DFT results

Q: What does transition-state theory on optB88-vdW//r2SCAN+rVV10 (no better than guessing on published processes) give for the initial uptake of HfI4 with no inhibitor on bare cubic TaN(100), distorted versus amorphous SiO2 with 4.1 OH per nm² (precursor supplied at 10 Pa) (remark: r2SCAN+rVV10 missed its lab check on sticking probabilities; first steps on ideal surfaces, not a film's selectivity; one patch of a glass that a learned potential made; the reference surface relaxed to a lower form; the slab has a lower form; this approach missed its lab check on selectivity; uptake on TaN(100) may be too high)?
A: The decimal log of the ratio of uptake rates on TaN(100) and on SiO2 at 150 °C is 0.0, the decimal log of the ratio of uptake rates on TaN(100) and on SiO2 at 250 °C is 0.0 and the decimal log of the ratio of uptake rates on TaN(100) and on SiO2 at 350 °C is 0.0.